DFT results

Calculations on Si-O bond breaking by HF(aq) in SiO2 modeled as a Si(OH)F2-OSi(OH)3 cluster (3 additional explicit water molecules, 1 M etchant, associative mechanism) with LC-ωPBE-D3(BJ)/SMD//B3LYP-D4 (remark: this method missed its lab check; the change with temperature is unreliable) yield a log10(k_Eyring/s⁻¹) per bond at 80 °C with 1 mol/L etchant of 6.0. With LC-ωPBE-D3(BJ)/SMD//B3LYP-D4, we obtain for the aqueous cleavage of the Si-O bond of Si(CH3)2(OH)-OSi(OH)3 (a cluster model of a low-k organosilicate) by H3PO4 (3 further explicit waters, etchant at 1 mol/L, direct path with no adduct) (remark: this method missed its lab check; the change with temperature is unreliable) a log10(k_Eyring/s⁻¹) per bond at 80 °C with 1 mol/L etchant of -2.8 and a log10(k_Eyring/s⁻¹) per bond at 160 °C with 1 mol/L etchant of -1.8. Calculations on Si-O bond breaking by HF(aq) in SiO2 modeled as a Si(OH)2F-OSiH3 cluster (no further explicit waters, etchant at 1 mol/L, associative path) with PBE0-D3(BJ)/SMD//B3LYP-D4 (remark: this method missed its lab check; the change with temperature is unreliable) yield a log10(k_Eyring/s⁻¹) per bond at 80 °C with 1 mol/L etchant of -1.9. Calculations on aqueous-phase acidic hydrolysis of the silicon–nitrogen bond by H3O⁺ in silicon nitride modeled as the Si(OH)3-NH2 cluster (3 additional explicit water molecules, 1 M etchant, associative mechanism) with LC-ωPBE-D3(BJ)/SMD//B3LYP-D4 (remark: this method missed its lab check; the change with temperature is unreliable; ωB97M-V's Si-N barriers are far below those from measured etch rates) yield a log10(k_Eyring/s⁻¹) per bond at 80 °C with 1 mol/L etchant of 8.0 and a log10(k_Eyring/s⁻¹) per bond at 160 °C with 1 mol/L etchant of 6.9. With ωB97M-V/C-PCM//B3LYP-D4, we obtain for hydrolysis of the Si–Ge bond in the SiGe cluster model SiH2F-GeH3 by H2O in aqueous solution (associative reaction in pure water with 3 more waters included explicitly) (remark: this method missed its lab check; the change with temperature is unreliable; ωB97M-V's barriers for Ge and SiGe are far above those from measured etch rates) a log10(k_Eyring/s⁻¹) per bond at 80 °C in pure water of -0.1 and a log10(k_Eyring/s⁻¹) per bond at 160 °C in pure water of 0.6. With LC-ωPBE-D3(BJ)/SMD//B3LYP-D4, we obtain for the aqueous cleavage of the Si-O bond of Si(OSiH3)2(OH)-OSiH3 (a cluster model of SiO2) by water (helped by acetic acid) (3 further explicit waters, etchant at 1 mol/L, associative path) (remark: this method missed its lab check; the change with temperature is unreliable) a log10(k_Eyring/s⁻¹) per bond at 80 °C with 1 mol/L etchant of -1.0. Calculations on the aqueous cleavage of the Ge-N bond of Ge(OH)3-NHGeH3 (a cluster model of germanium oxynitride) by acid hydrolysis with H3O⁺ (3 additional explicit water molecules, 1 M etchant, associative mechanism) with ωB97M-V/C-PCM//B3LYP-D4 (remark: this method missed its lab check; the change with temperature is unreliable) yield a log10(k_Eyring/s⁻¹) per bond at 80 °C with 1 mol/L etchant of 4.7 and a log10(k_Eyring/s⁻¹) per bond at 160 °C with 1 mol/L etchant of 4.1. With PBE0-D3(BJ)/SMD//B3LYP-D4, we obtain for the aqueous cleavage of the Si-O bond of Si(OSiH3)2(OH)-OSiH3 (a cluster model of SiO2) by OH⁻ with N(CH3)4⁺ (3 further explicit waters, etchant at 1 mol/L, its parts already together, associative path) (remark: this method missed its lab check; the change with temperature is unreliable) a log10 of the pseudo-first-order Eyring rate constant per bond in s⁻¹ at 80 °C and 1 mol/L preassociated etchant of 2.4. Calculations on the aqueous cleavage of the Sn-O bond of Sn(OH)3-OSn(OH)2CH3 (a cluster model of a tin-oxo resist) by F⁻ (3 additional explicit waters, etchant concentration 1 mol/L, via initial coordination of the entering group to the metal) with LC-ωPBE-D3(BJ)/SMD//B3LYP-D4 (remark: this method missed its lab check; the change with temperature is unreliable; the metal has fewer neighbors than in many solids, so may react far more easily than its film; the metal may hold too few waters; ωB97M-V's barriers on metals are below measured ones; forms with a further bridge, which can be much lower, were left out) yield a log10(k_Eyring/s⁻¹) per bond at 80 °C with 1 mol/L etchant of 5.4. Calculations on the aqueous cleavage of the Sn-O bond of Sn(OH)3-OSn(OH)3 (a cluster model of SnO2) by H2O2 (keeping its O-O bond) (3 further explicit waters, etchant at 1 mol/L, a path on which the metal first binds the new group) with ωB97M-V/C-PCM//B3LYP-D4 (remark: this method missed its lab check; the change with temperature is unreliable; the metal has fewer neighbors than in many solids, so may react far more easily than its film; the metal may hold too few waters; ωB97M-V's barriers on metals are below measured ones; forms with a further bridge, which can be much lower, were left out) yield a log10(k_Eyring/s⁻¹) per bond at 80 °C with 1 mol/L etchant of 4.2. With ωB97M-V/C-PCM//B3LYP-D4, we obtain for the aqueous cleavage of the Ge-Ge bond of GeH3-GeH3 (a cluster model of germanium) by water (direct reaction in pure water with 3 more waters included explicitly, no intermediate adduct) (remark: this method missed its lab check; the change with temperature is unreliable; rough, as its top isn't a saddle; ωB97M-V's barriers for Ge and SiGe are far above those from measured etch rates) a log10(k_Eyring/s⁻¹) per bond at 80 °C in pure water of -15.4 and a log10(k_Eyring/s⁻¹) per bond at 160 °C in pure water of -11.3. Calculations on the rupture of the silicon-silicon bond of SiH2-SiH2 by the aqueous OH⁻ anion in the SiH2(SiH2)3 ring used to model amorphous silicon (direct reaction in 1 M etchant without forming an adduct, 3 extra explicit solvent waters) with LC-ωPBE-D3(BJ)/SMD//B3LYP-D4 (remark: this method missed its lab check; the change with temperature is unreliable) yield a log10(k_Eyring/s⁻¹) per bond at 80 °C with 1 mol/L etchant of 2.7. Calculations on the aqueous cleavage of the Ge-H bond of GeH(GeH3)2-H (a cluster model of germanium) by water (helped by HF) (direct reaction in 1 M etchant without forming an adduct, 3 extra explicit solvent waters) with ωB97M-V/C-PCM//B3LYP-D4 (remark: this method missed its lab check; the change with temperature is unreliable; ωB97M-V's barriers for Ge and SiGe are far above those from measured etch rates) yield a log10(k_Eyring/s⁻¹) per bond at 80 °C with 1 mol/L etchant of -13.3. Calculations on the aqueous cleavage of the Si-N bond of Si(OH)3-NHSiH3 (a cluster model of silicon nitride) by HF with H3O⁺ (3 further explicit waters, etchant at 1 mol/L, its parts already together, associative path) with DLPNO-CCSD(T)/CBS//B3LYP-D4 plus ωB97M-V/SMD solvation (remark: this method missed its lab check; the change with temperature is unreliable; ωB97M-V's Si-N barriers are far below those from measured etch rates) yield a log10 of the pseudo-first-order Eyring rate constant per bond in s⁻¹ at 80 °C and 1 mol/L preassociated etchant of 6.5. With r²SCAN-D4/SMD//B3LYP-D4, we obtain for Mo-O bond breaking by H3PO4(aq) in MoO3 modeled as a MoO2(OH)-OMoO2OH cluster (3 additional explicit waters, etchant concentration 1 mol/L, via initial coordination of the entering group to the metal) (remark: this method missed its lab check; the change with temperature is unreliable; the metal has fewer neighbors than in many solids, so may react far more easily than its film; the metal may hold too few waters; ωB97M-V's barriers on metals are below measured ones; forms with a further bridge, which can be much lower, were left out) a log10(k_Eyring/s⁻¹) per bond at 80 °C with 1 mol/L etchant of 9.2 and a log10(k_Eyring/s⁻¹) per bond at 160 °C with 1 mol/L etchant of 8.3. With LC-ωPBE-D3(BJ)/SMD//B3LYP-D4, we obtain for the cleavage of the Al–O bond of the aluminum silicate cluster model Al(OH)2(H2O)-OSi(OH)3 by HF2⁻ in water (3 additional explicit waters, etchant concentration 1 mol/L, via initial coordination of the entering group to the metal) (remark: this method missed its lab check; the change with temperature is unreliable; the metal has fewer neighbors than in many solids, so may react far more easily than its film; the metal may hold too few waters; ωB97M-V's barriers on metals are below measured ones; forms with a further bridge, which can be much lower, were left out) a log10(k_Eyring/s⁻¹) per bond at 80 °C with 1 mol/L etchant of 4.6. Calculations on F⁻-mediated splitting of SiH3-GeH3 (SiGe model cluster) at its Si–Ge bond under aqueous conditions (3 additional explicit water molecules, 1 M etchant, associative mechanism) with DLPNO-CCSD(T)/CBS//B3LYP-D4 plus ωB97M-V/SMD solvation (remark: this method missed its lab check; the change with temperature is unreliable; ωB97M-V's barriers for Ge and SiGe are far above those from measured etch rates) yield a log10(k_Eyring/s⁻¹) per bond at 80 °C with 1 mol/L etchant of -0.2. With LC-ωPBE-D3(BJ)/SMD//B3LYP-D4, we obtain for Ga–O bond scission in Ga(OH)2(H2O)–OZn(OH)(H2O)2 (cluster model of In-, Ga-, Zn- or Sn-based oxides like IGZO or ITO) by H3PO4 in water (3 additional explicit waters, etchant concentration 1 mol/L, via initial coordination of the entering group to the metal) (remark: this method missed its lab check; the change with temperature is unreliable; the metal has fewer neighbors than in many solids, so may react far more easily than its film; the metal may hold too few waters; ωB97M-V's barriers on metals are below measured ones; forms with a further bridge, which can be much lower, were left out) a log10(k_Eyring/s⁻¹) per bond at 80 °C with 1 mol/L etchant of 5.6 and a log10(k_Eyring/s⁻¹) per bond at 160 °C with 1 mol/L etchant of 6.9. With ωB97M-V/C-PCM//B3LYP-D4, we obtain for the aqueous cleavage of the Ge-N bond of Ge(OH)3-NHGeH3 (a cluster model of germanium oxynitride) by OH⁻ (3 additional explicit water molecules, 1 M etchant, associative mechanism) (remark: this method missed its lab check; the change with temperature is unreliable) a log10(k_Eyring/s⁻¹) per bond at 80 °C with 1 mol/L etchant of 7.1. Calculations on the aqueous cleavage of the Ga-P bond of Ga(OH)2(H2O)-PH2 (a cluster model of GaP) by HBr (3 further explicit waters, etchant at 1 mol/L, its parts already together, a path on which the metal first binds the new group) with DLPNO-CCSD(T)/CBS//B3LYP-D4 plus ωB97M-V/SMD solvation (remark: this method missed its lab check; the change with temperature is unreliable; the metal has fewer neighbors than in many solids, so may react far more easily than its film; the metal may hold too few waters; ωB97M-V's barriers on metals are below measured ones) yield a log10 of the pseudo-first-order Eyring rate constant per bond in s⁻¹ at 80 °C and 1 mol/L preassociated etchant of 1.7. Calculations on the hydrolysis of the Si-Si bond in SiHF2-SiH3 (a cluster model of silicon) in aqueous solution (associative reaction in pure water with 3 more waters included explicitly) with DLPNO-CCSD(T)/CBS//B3LYP-D4 plus ωB97M-V/SMD solvation (remark: this method missed its lab check; the change with temperature is unreliable) yield a log10(k_Eyring/s⁻¹) per bond at 80 °C in pure water of -3.3 and a log10(k_Eyring/s⁻¹) per bond at 160 °C in pure water of -1.8. With ωB97M-V/C-PCM//B3LYP-D4, we obtain for the cleavage of the Ga–O bond of [Ga(OH)3-OSi(OH)3]⁻ (a cluster model for gallium silicate) by HF2⁻ in water (3 additional explicit waters, etchant concentration 1 mol/L, via initial coordination of the entering group to the metal) (remark: this method missed its lab check; the change with temperature is unreliable; continuum solvation is poor at so high a charge; the metal has fewer neighbors than in many solids, so may react far more easily than its film; the metal may hold too few waters; ωB97M-V's barriers on metals are below measured ones; forms with a further bridge, which can be much lower, were left out) a log10(k_Eyring/s⁻¹) per bond at 80 °C with 1 mol/L etchant of 6.5. Calculations on the aqueous cleavage of the Si-O bond of Si(CH3)2(CH2OC(O)(C(CH3)(=CH2)))-OCH3 by OH⁻ (3 additional explicit water molecules, 1 M etchant, associative mechanism) with ωB97M-V/C-PCM//B3LYP-D4 (remark: this method missed its lab check; the change with temperature is unreliable) yield a log10(k_Eyring/s⁻¹) per bond at 80 °C with 1 mol/L etchant of 3.1. Calculations on the oxidation of the silicon–hydrogen bond of Si(OH)3-H with H2O2 in aqueous medium (1 M etchant, +3 explicit H2O, multi-step oxidation) with LC-ωPBE-D3(BJ)/SMD//B3LYP-D4 (remark: this method missed its lab check; the change with temperature is unreliable) yield a log10(k_Eyring/s⁻¹) per bond at 80 °C with 1 mol/L etchant of -10.4.